First-principles data

| Formula | Symmetry | System | Functional | Specific surface energy [J/m²] |
|---|---|---|---|---|
| alpha-tantalum hemicarbide(10-10) | - | Ta-terminated, with C beneath | r2SCAN meta-GGA | 3.92 |
| Ti3Pt4Bi2Sb2 | I-42m | (101) surface, ending in half a plane of Bi over Pt | r2SCAN meta-GGA | 1.33 |
| ScGe (scandium monogermanide) | Cmcm | (010) slab, Sc-terminated, with Ge beneath | r2SCAN meta-GGA | 1.08 |
| Y2Ni2Ga | Immm | (001) surface, ending in Y over Ni2Ga | r2SCAN meta-GGA | 1.22 |
| Ba2F2S3Sn(111) | Pnma | terminated by 2 S, with half a layer of Sn, half a layer of S and Sn beneath | r2SCAN meta-GGA | 0.51 |
| K2Mo2O7 | P-1 | (001) surface, ending in O over K | r2SCAN meta-GGA | 0.25 |
| C3In2N6(10-11) | R-3c | CN2-terminated, with InN beneath | r2SCAN meta-GGA | 0.67 |
| GaNTi6(3-2-12) | R-3 | terminated by 2 Ti, with Ti2GaN beneath | r2SCAN meta-GGA | 1.89 |
| B33 HfNi(010) | - | Hf-terminated, with Ni beneath | r2SCAN meta-GGA | 1.81 |
| NdTe3 (neodymium tritelluride) | Cmcm | (010) slab, terminated by 2 Te, with Nd beneath | r2SCAN+rVV10 | 0.18 |
| Ba2CoGe2O7(100) | P-42_1m | O-terminated, with Ba beneath | r2SCAN+U | 1.04 |
| NiPd5 | P4/mmm | (100) surface, ending in half a plane of Pd over NiPd2 | r2SCAN meta-GGA | 1.81 |